DFT results

elementary step CH2CH(CH)O* + O* → CHCH(CH)O* + OH* on Ir(100) by optB88-vdW//rev-vdW-DF2 (remark: the same calculation in rev-vdW-DF2 missed its lab check) => activation barrier from the separately adsorbed reactants 1.15 eV
MoBr4_ads + H_ads → MoBr3_ads + HBr_ads on mixed Mo/Si-terminated tetragonal MoSi2(110) by rev-vdW-DF2 (remark: this method missed its lab check; the saddle is only one stage's, and another may be higher; DFT didn't follow the whole path; the saddle is mainly another motion than the bond's breaking) => activation barrier from the separately adsorbed reactants 2.00 eV
reaction Ru(cymene)(chd)* + O* → Ru(cyclo[C(C(CH3)2)CHCHC(CH3)CHCH])(chd)* + OH* on Ru(0001) precovered with 7.5 O per nm², 1.59 nm² cell, chd: 1,3-cyclohexadiene, cymene: p-cymene by r2SCAN+rVV10//rev-vdW-DF2 (remark: the same calculation in rev-vdW-DF2 missed its lab check on clean surfaces' barriers; includes a transfer of charge that depends on the cell, and is probably overstated) => activation barrier from the separately adsorbed reactants 0.92 eV
reaction RhF6* + Si* → RhF5* + SiF* on Rh(111) precovered with 9.9 Si per nm², supercell area of 1.01 nm² by optB88-vdW//rev-vdW-DF2 (remark: the same calculation in rev-vdW-DF2 missed its lab check on clean surfaces' barriers; an adsorbed state may be short-lived; it may split as it lands; the surface itself rearranges; only an estimate, as no saddle converged) => activation barrier from the separately adsorbed reactants 0.63 eV
elementary step ZrCl4(ads) + AlH2(ads) → AlH2Cl(ads) + ZrCl3(ads) on Al-terminated D0_23 ZrAl3(110) by optB88-vdW//rev-vdW-DF2 (remark: the same calculation in rev-vdW-DF2 missed its lab check) => activation barrier from the separately adsorbed reactants 0.48 eV